Computed values

Q: What does RPBE//rev-vdW-DF2 give for the reaction RhCp(CO)2* → RhCp(CO)* + CO* on Rh(111) precovered with 5.7 NH per nm² (slab area 1.57 × 10⁻¹⁴ cm² per cell)?
A: The activation barrier from the adsorbed reactant is 0.28 eV, the energy of the transition state relative to the gas-phase reactant is -0.19 eV and the energy of the transition state less that on the clean surface, both relative to the gas is 1.19 eV.

Task: estimate the r2SCAN+rVV10//rev-vdW-DF2 result for the decomposition of surface-bound CHCHCHCHCH to surface-bound CHCHCHCHC and hydrogen adatom on Ru(0001) (remark: the same calculation in rev-vdW-DF2 missed its lab check).
Answer: activation barrier from the adsorbed reactant 0.14 eV

Task: estimate the rev-vdW-DF2 result for the dissociation of Mo(CO)₆* into Mo(CO)₅* and CO* on the Mo(110) surface precovered with CO at 4.6 nm⁻² (slab area 1.75 × 10⁻¹⁴ cm² per cell) (remark: this method missed its lab check on clean surfaces' barriers; the barrier may be too high, as the path starts above the reactants' lowest state).
Answer: activation barrier from the adsorbed reactant 0.46 eV, energy of the transition state relative to the gas-phase reactant -3.95 eV and energy of the transition state less that on the clean surface, both relative to the gas 0.66 eV

Task: estimate the r2SCAN+rVV10//rev-vdW-DF2 result for the bond scission of adsorbed Ni(CO)₃ that gives Ni(CO)₂* and CO* on the Si-terminated (111) surface of NiSi₂ (remark: the same calculation in rev-vdW-DF2 missed its lab check; the saddle has no imaginary mode on a rigid slab; the top lies below the separated reactants or products).
Answer: activation barrier from the adsorbed reactant 0.36 eV

Q: What does RPBE//rev-vdW-DF2 give for the reaction Al(N(CH3)2)3* → Al(N(CH3)2)2* + N(CH3)2* on Al/Rh-terminated RhAl(110) precovered with 12.4 F per nm² (slab area 1.77 × 10⁻¹⁴ cm² per cell) (remark: the surface itself rearranges; the layer rearranges into a higher form than its reference, and a lower one may exist; an adsorbed state may be short-lived; the layer has a lower arrangement that the search missed; the layer rearranges into a lower form than its reference; may include a further rebuilding of the surface)?
A: The activation barrier from the adsorbed reactant is 0.21 eV.

Q: What does rev-vdW-DF2 give for Ni(CH₂CHCH₂)(ad) → Ni(CH₂CHCH)(ad) + H(ad) on Al/Ni-terminated NiAl(110) precovered with 12.8 × 10¹⁴ Al atoms/cm² (slab area 0.94 × 10⁻¹⁴ cm² per cell) (remark: this method missed its lab check on clean surfaces' barriers; the barrier may be too high, as the path starts above the reactants' lowest state; the surface itself rearranges; the barrier may be too low, as DFT didn't follow the whole path)?
A: The activation barrier from the adsorbed reactant is 1.87 eV and the reverse activation barrier from the separately adsorbed products is 1.15 eV.